Calculated properties

Y<sub>2</sub>H<sub>2</sub>IBr<sub>3</sub> [P3m1]
functional: r2SCAN+rVV10 shifted to the HSE06 gap
refractive index extrapolated to infinite wavelength: 2.15
electronic part of the relative permittivity (ε<sub>el</sub>): 4.61
n(589 nm): 2.22
static electronic birefringence: 0.059
birefringence value (Δn) at λ = 589 nm: 0.074
Abbe no.: 21

C<sub>13</sub>H<sub>10</sub>N<sub>4</sub>S [C2/c]
functional: r2SCAN+rVV10 shifted to the HSE06 gap
refractive index extrapolated to infinite wavelength: 1.90
electronic part of the relative permittivity (ε<sub>el</sub>): 3.60
n(589 nm): 2.03
static electronic birefringence: 0.356
birefringence value (Δn) at λ = 589 nm: 0.519
direct optical absorption onset E<sub>onset</sub> at 1 μm⁻¹: 2.28 eV

Ba<sub>2</sub>LaFeO<sub>5</sub> [P2<sub>1</sub>/c]
functional: r2SCAN+U shifted to the HSE06 gap
refractive index extrapolated to infinite wavelength: 1.95
electronic part of the relative permittivity (ε<sub>el</sub>): 3.80
n(589 nm): 1.99
static electronic birefringence: 0.027
birefringence value (Δn) at λ = 589 nm: 0.029
Abbe no.: 31

TaCl<sub>2</sub>F<sub>2</sub> [Immm]
functional: r2SCAN+rVV10 shifted to the HSE06 gap
refractive index extrapolated to infinite wavelength: 1.97
electronic part of the relative permittivity (ε<sub>el</sub>): 3.88
n(589 nm): 2.05
static electronic birefringence: 0.471
birefringence value (Δn) at λ = 589 nm: 0.590
Abbe no.: 16

C<sub>5</sub>H<sub>10</sub> [P2<sub>1</sub>/c]
functional: r2SCAN+rVV10 shifted to the HSE06 gap
refractive index extrapolated to infinite wavelength: 1.59
electronic part of the relative permittivity (ε<sub>el</sub>): 2.53
n(589 nm): 1.60
static electronic birefringence: 0.004
birefringence value (Δn) at λ = 589 nm: 0.004
Abbe no.: 72

Rb2BaHgF8 [P2/m]
functional: r2SCAN shifted to the HSE06 gap
refractive index extrapolated to infinite wavelength: 1.79
electronic part of the relative permittivity (ε<sub>el</sub>): 3.19
n(589 nm): 1.39
static electronic birefringence: 0.235
birefringence value (Δn) at λ = 589 nm: 0.931
direct optical absorption onset E<sub>onset</sub> at 1 μm⁻¹: 1.74 eV

HfRuTe [F-43m]
functional: r2SCAN shifted to the HSE06 gap
refractive index extrapolated to infinite wavelength: 3.88
electronic part of the relative permittivity (ε<sub>el</sub>): 15.1
n(589 nm): 4.41
direct optical absorption onset E<sub>onset</sub> at 1 μm⁻¹: 0.89 eV
theoretical optical absorption onset relative to E<sub>g</sub>: 0.14 eV
direct optical absorption onset E<sub>onset</sub> at 10 μm⁻¹: 2.55 eV

C<sub>14</sub>H<sub>8</sub>S<sub>2</sub> [P2<sub>1</sub>/c]
functional: r2SCAN+rVV10 shifted to the HSE06 gap
refractive index extrapolated to infinite wavelength: 2.03
electronic part of the relative permittivity (ε<sub>el</sub>): 4.14
n(589 nm): 2.16
static electronic birefringence: 0.626
birefringence value (Δn) at λ = 589 nm: 0.774
Abbe no.: 10

Li<sub>2</sub>HgBr<sub>4</sub> [I-4]
functional: r2SCAN+rVV10 shifted to the HSE06 gap
refractive index extrapolated to infinite wavelength: 1.88
electronic part of the relative permittivity (ε<sub>el</sub>): 3.53
n(589 nm): 1.95
static electronic birefringence: 0.004
birefringence value (Δn) at λ = 589 nm: 0.003
Abbe no.: 17

NaInF<sub>3</sub> [C2/m]
functional: r2SCAN shifted to the HSE06 gap
refractive index extrapolated to infinite wavelength: 1.58
electronic part of the relative permittivity (ε<sub>el</sub>): 2.48
n(589 nm): 1.61
static electronic birefringence: 0.120
birefringence value (Δn) at λ = 589 nm: 0.147
Abbe no.: 25

La<sub>2</sub>CrO<sub>5</sub> [Pnma]
functional: r2SCAN+U shifted to the HSE06 gap
refractive index extrapolated to infinite wavelength: 2.03
electronic part of the relative permittivity (ε<sub>el</sub>): 4.12
n(589 nm): 2.08
static electronic birefringence: 0.040
birefringence value (Δn) at λ = 589 nm: 0.050
Abbe no.: 25

BiCrSnO<sub>6</sub> [P4<sub>2</sub>nm]
functional: r2SCAN+U shifted to the HSE06 gap
refractive index extrapolated to infinite wavelength: 2.22
electronic part of the relative permittivity (ε<sub>el</sub>): 4.94
n(589 nm): 2.35
static electronic birefringence: 0.155
birefringence value (Δn) at λ = 589 nm: 0.151
direct optical absorption onset E<sub>onset</sub> at 1 μm⁻¹: 2.68 eV

BiPd<sub>2</sub>F<sub>11</sub> [I4/mcm]
functional: r2SCAN shifted to the HSE06 gap
refractive index extrapolated to infinite wavelength: 1.95
electronic part of the relative permittivity (ε<sub>el</sub>): 3.79
n(589 nm): 2.04
static electronic birefringence: 0.048
birefringence value (Δn) at λ = 589 nm: 0.060
Abbe no.: 12

Sr<sub>2</sub>Sb<sub>3</sub> [P2<sub>1</sub>/c]
functional: r2SCAN+rVV10 shifted to the HSE06 gap
refractive index extrapolated to infinite wavelength: 4.49
electronic part of the relative permittivity (ε<sub>el</sub>): 20.2
n(589 nm): 3.55
static electronic birefringence: 0.197
birefringence value (Δn) at λ = 589 nm: 0.703
direct optical absorption onset E<sub>onset</sub> at 1 μm⁻¹: 0.77 eV

γ-Na2BeF4 [Pnma]
functional: r2SCAN shifted to the HSE06 gap
refractive index extrapolated to infinite wavelength: 1.31
electronic part of the relative permittivity (ε<sub>el</sub>): 1.71
n(589 nm): 1.31
static electronic birefringence: 0.001
birefringence value (Δn) at λ = 589 nm: 0.001
Abbe no.: 120

RbScGa<sub>2</sub>Cl<sub>6</sub> [R3]
functional: r2SCAN+rVV10 shifted to the HSE06 gap
refractive index extrapolated to infinite wavelength: 1.87
electronic part of the relative permittivity (ε<sub>el</sub>): 3.51
n(589 nm): 1.94
static electronic birefringence: 0.036
birefringence value (Δn) at λ = 589 nm: 0.046
Abbe no.: 19

BaScIO<sub>6</sub> [P312]
functional: r2SCAN shifted to the HSE06 gap
refractive index extrapolated to infinite wavelength: 1.80
electronic part of the relative permittivity (ε<sub>el</sub>): 3.23
n(589 nm): 1.82
static electronic birefringence: 0.051
birefringence value (Δn) at λ = 589 nm: 0.056
Abbe no.: 42

Li<sub>7</sub>N<sub>2</sub>At [R3m]
functional: r2SCAN shifted to the HSE06 gap
refractive index extrapolated to infinite wavelength: 2.20
electronic part of the relative permittivity (ε<sub>el</sub>): 4.82
n(589 nm): 2.37
static electronic birefringence: 0.032
birefringence value (Δn) at λ = 589 nm: 0.036
direct optical absorption onset E<sub>onset</sub> at 1 μm⁻¹: 2.51 eV

Na<sub>6</sub>Co(SO<sub>4</sub>)<sub>4</sub>·4H<sub>2</sub>O [P-1]
functional: r2SCAN+U shifted to the HSE06 gap
refractive index extrapolated to infinite wavelength: 1.53
electronic part of the relative permittivity (ε<sub>el</sub>): 2.36
n(589 nm): 1.54
static electronic birefringence: 0.026
birefringence value (Δn) at λ = 589 nm: 0.027
Abbe no.: 79

K<sub>4</sub>SnSe<sub>4</sub> [Pnma]
functional: r2SCAN+rVV10 shifted to the HSE06 gap
refractive index extrapolated to infinite wavelength: 2.04
electronic part of the relative permittivity (ε<sub>el</sub>): 4.15
n(589 nm): 2.17
static electronic birefringence: 0.019
birefringence value (Δn) at λ = 589 nm: 0.043
direct optical absorption onset E<sub>onset</sub> at 1 μm⁻¹: 2.74 eV

SrCa<sub>3</sub>U<sub>2</sub>N<sub>6</sub> [C2/m]
functional: r2SCAN shifted to the HSE06 gap
refractive index extrapolated to infinite wavelength: 2.44
electronic part of the relative permittivity (ε<sub>el</sub>): 5.94
n(589 nm): 2.60
static electronic birefringence: 0.218
birefringence value (Δn) at λ = 589 nm: 0.265
direct optical absorption onset E<sub>onset</sub> at 1 μm⁻¹: 2.35 eV

dimanganese trisulfate (Mn<sub>2</sub>(SO<sub>4</sub>)<sub>3</sub>) [C2/c]
functional: r2SCAN+U shifted to the HSE06 gap
refractive index extrapolated to infinite wavelength: 1.83
electronic part of the relative permittivity (ε<sub>el</sub>): 3.37
n(589 nm): 1.93
static electronic birefringence: 0.162
birefringence value (Δn) at λ = 589 nm: 0.223
Abbe no.: 9.1

RbCdPuS<sub>3</sub> [P2<sub>1</sub>/m]
functional: r2SCAN+rVV10 shifted to the HSE06 gap
refractive index extrapolated to infinite wavelength: 2.15
electronic part of the relative permittivity (ε<sub>el</sub>): 4.62
n(589 nm): 2.30
static electronic birefringence: 0.210
birefringence value (Δn) at λ = 589 nm: 0.335
direct optical absorption onset E<sub>onset</sub> at 1 μm⁻¹: 2.28 eV

Fr<sub>2</sub>Zn<sub>2</sub>Se<sub>3</sub> [C2/m]
functional: r2SCAN+rVV10 shifted to the HSE06 gap
refractive index extrapolated to infinite wavelength: 2.29
electronic part of the relative permittivity (ε<sub>el</sub>): 5.23
n(589 nm): 2.47
static electronic birefringence: 0.087
birefringence value (Δn) at λ = 589 nm: 0.160
direct optical absorption onset E<sub>onset</sub> at 1 μm⁻¹: 2.32 eV